Calculations on Ti2SiSbTe2 (P-4m2) with rVV10 yield an electronic density of states near the Fermi level (within about 0.2 eV) of 0.458 states/eV per atom, an arithmetic mean of the Voigt and Reuss shear moduli of 43.14 GPa, a polycrystalline Young's modulus (Hill) of 109.4 GPa, an elastic stiffness coefficient c11 of 126.4 GPa, an elastic stiffness coefficient c12 of 67.66 GPa and an elastic stiffness coefficient c13 of 53.40 GPa.